Computed values

| crystal | symmetry | functional | cross-section at the first peak of the Be K edge by the Bethe-Salpeter equation [Mb] |
|---|---|---|---|
| BeCd₄S₅ | I4̄, no. 82 | the Bethe-Salpeter equation for an X-ray absorption spectrum (on r2SCAN's bands) | 8.80 |
| SrBeF4 | P21/c | the Bethe-Salpeter equation for an X-ray absorption spectrum (on r2SCAN's bands) | 10.1 |